DFT results

orthorhombic Ga2Al3P2As3 (space group Imm2, orthorhombic) was studied in PBE+D3 (remark: doubtful: it includes the strain energy of another functional's geometry), where its energy of formation equals -0.48 eV per atom.
orthorhombic HfSnSi2O8 (space group Fmm2, orthorhombic) was studied in SevenNet-0 (machine-learned potential), where its energy of formation equals -2.55 eV per atom.
Within GGA-PBE, the (100) surface of SrZrO3 (space group Pnma) (8.8 Å film) is found to have an ionization potential of 5.75 eV.
orthorhombic CoNiB2 (space group Amm2, orthorhombic) was studied in GGA-PBEsol (remark: without LO-TO splitting), where its top optical phonon equals 759 cm⁻¹.
Within vdW-DF-C09, the (110) surface of Rb3BrI2 (space group P4/mmm) (12.1 Å film) is found to have an electron affinity of 1.21 eV.
Within r²SCAN, S substituting for N (next to 6 Y) in Y2Sc2AlN5 (space group R3m) (1 in 15) (remark: doubtful: it includes the strain energy of another functional's geometry) is found to have a substitution energy of 1.34 eV.
Within HSEsol, the (11-20) wurtzite boron monophosphide surface (t_film = 6.3 Å) is found to have an ionization potential of 6.16 eV.
the (100) orthorhombic PdAg3 surface (space group Pnnm, orthorhombic) (t_film = 10.0 Å) was studied in optB86b-vdW (remark: doubtful: it includes the strain energy of another functional's geometry), where its surface energy equals 1.26 J/m².
Within GGA-PBEsol, rhombohedral CoNiTiSnO6 (space group R3, rhombohedral) is found to have an energy of formation of -1.68 eV per atom.
Within GGA-PBEsol, the (111) facet of cuprite (dicopper oxide) (t_film = 5.0 Å) (remark: doubtful: it includes the strain energy of another functional's geometry) is found to have a surface energy of 0.94 J/m².
Within GGA-PBE, the neutral barium vacancy in trigonal Ba3C (space group P-31m, trigonal) (Ba-rich environment, 24 atoms per supercell) is found to have a defect formation energy of 1.31 eV.
Within GGA-PBE, the (100) surface of rutile-type ZrO2 (space group P42/mnm) (7.4 Å film) is found to have a surface energy of 1.08 J/m². In experiments on ZrO2 (amorphous), the mean surface energy is 0.7 J/m² (surface enthalpy, derived from experimental data).
Within GGA-PBE, HfSO5 (space group Pnma) is found to have a calculated band gap of 4.22 eV.
Within PBE+D3(BJ), MoW2S6 (space group Cm) (remark: doubtful) is found to have a static permittivity of 12.3.
Within GGA-PBEsol, neutral hydrogen in an interstitial position in trigonal MgZn5Se3Te3 (space group P3m1, trigonal) (periodic cell with 36 atoms) is found to have a largest shift of a host atom of 0.533 Å.
Within GGA-PBEsol, rhombohedral Si4CGe3 (space group R3m, rhombohedral) is found to have a density of states within about 0.4 eV of the Fermi level of 0.109 states/eV per atom.